{"compound": "am-InGaZnO₄", "system": "In atom (neighbours O at 2.10, 2.10, 2.12, 2.15 and 2.18 Å; nearest metal In at 3.19 Å; 4.06 Å from the defect) at interstitial H (charge 0; as H on metal; nearest metals Zn at 2.0 Å, Ga at 2.5 Å, Zn at 2.6 Å, Ga at 2.8 Å and Ga at 3.2 Å)", "method": "LAK on r2SCAN geometries", "remark": "a learned potential made the glass; the structure isn't a minimum in HSE06; the isotropic part lacks core polarization; this form is never the stable one in HSE06", "isotropic ¹¹⁵In hyperfine coupling [MHz]": 38.4, "principal ¹¹⁵In hyperfine value (smallest in size) [MHz]": 31.5, "principal ¹¹⁵In hyperfine value (middle in size) [MHz]": 31.9, "principal ¹¹⁵In hyperfine value (largest in size) [MHz]": 51.8}